GGA-PBEsol run on TiSi, (010) film, about 8 Å thick, with Nb for the outermost Ti finished: N(E) within ~0.2 eV of E_F = 0.790 states/eV per atom
GGA-PBE run on titanium niobium nitride (TiNbN2) in No. 156, (11-20) slab, film thickness 8.0 Å finished: N(E) within ~0.2 eV of E_F = 0.598 states/eV per atom
GGA-PBE run on MnFeNi intermetallic in No. 156 finished: N(E) within ~0.2 eV of E_F = 1.303 states/eV per atom, ⟨v_F⟩ = 2.769 10⁵ m/s
GGA-PBEsol run on SnSeTe in P3m1, (11-20) surface, 10.3 Å film finished: N(E) within ~0.2 eV of E_F = 0.450 states/eV per atom
optB88-vdW run on Ta2NbN3 in P-62m, (10-10) surface, 4.5 Å film finished: N(E) within ~0.2 eV of E_F = 1.014 states/eV per atom
GGA-PBEsol run on CoAg intermetallic in No. 187, (11-20) slab, film thickness 6.7 Å finished: N(E) within ~0.2 eV of E_F = 1.172 states/eV per atom, spin polarization near the Fermi level = -70.86 %, largest local spin magnetic moment μ_spin = 1.751 μB
DFT-LDA run on WC-type niobium nitride finished: N(E) within ~0.2 eV of E_F = 0.124 states/eV per atom
GGA-PBE run on PtZnAl4 intermetallic, thin film exposing the (100) face, ~9 Å thick, outermost Al replaced by Tl finished: N(E) within ~0.2 eV of E_F = 0.449 states/eV per atom